Computed values

Crystal	Symmetry	System	Theory	Result
RuScSi	P-62m	r2SCAN structure	DFT (PBEsol)	ρ₀λ product along a (constant mean free path approximation) 109 ×10⁻¹⁶ Ω m²; product of bulk resistivity and electron mean free path for current along c, with constant mean free path 12.3 ×10⁻¹⁶ Ω m²; ρλ product (constant mean free path, from the direction-averaged conductivity) 30.1 ×10⁻¹⁶ Ω m²
Lu4Ru7Ge6	Im-3m	r2SCAN structure	LAK	product of bulk resistivity and electron mean free path, ρ₀λ, for constant mean free path 24.9 ×10⁻¹⁶ Ω m²